First-principles data

BeHg3Te4 in P-43m, hydrogen at an interstitial site by r2SCAN+rVV10 => volume that one added H atom takes up 23.0 Å³, change of the cell's net moment with one H atom added 0.00 μB
Cd5SeTe4 in P3m1, hydrogen at an interstitial site by r2SCAN+rVV10 => volume that one added H atom takes up 27.7 Å³, change of the cell's net moment with one H atom added 0.00 μB